## 4H-SiC(0001), with one OH on each top Si atom, ordered monolayer of the silanetriol C18H40O3Si (O-H* + R-Si(OH)3 → O-Si(OH)2R* + H2O, R = octadecyl), 4.88 molecules/nm², 2 per cell
rev-vdW-DF2 results
remark: this kind of calculation missed its lab check; on the hexagonally stacked one of this polytype's two terraces; such changes were mostly too negative; the silanes aren't cross-linked
work function shift ΔΦ on coating (vacuum-level step, excluding band bending): 0.86 eV